WTiC$_{2}$ (space group P31m); r2SCAN; volume 11.3 Å³ per atom
Ba$_{2}$CaSiO$_{5}$ (space group P-42m); PBEsol; volume 16.4 Å³ per atom
KAg$_{2}$SbSe$_{4}$ (space group I-42m); PBEsol; volume 28.1 Å³ per atom
InAl$_{4}$N$_{4}$Sb (space group R3m); r2SCAN; volume 14.6 Å³ per atom